Calculated properties

According to r²SCAN+rVV10 on r²SCAN geometries, the recoil ejection of HfF2 from the surface of fluorinated monoclinic HfO2(-111), with 18.3 F per nm², then modified (O replaced by 2 F: 2.3 per nm²) (center-of-mass impulse on HfF₂ along the outward normal, with its Hf atom 1.52 Å below the highest atom and 5 Hf-F bonds to the substrate, cell area 1.31 nm², T = 0 K) (remark: not checked against measurements) has a frozen-fragment dissociation energy for loss of neutral HfF₂ of 15.85 eV.